With GGA-PBEsol, we obtain for the (100) surface plane of zirconium titanium nitride Zr₃TiN₄ in I4/mmm, #139 (4.5 Å thick film) a specific surface energy of 1.58 J m-2.
With v2-sregTM, we obtain for the (112̄0) surface plane of Pd-Ni-Cu compound PdNiCu₂ in R3̄m, #166 (7.8 Å thick film) a vacuum work function of 4.64 eV.